DFT results

| formula | method | magnetization M [μ_B/atom] |
|---|---|---|
| half-Heusler HfNiPb | r2SCAN | 0.0 |